Computed values

Task: estimate the SCAN+rVV10 result for Y₂CI₂ in No. 166.
Answer: theoretical band gap 0.78 eV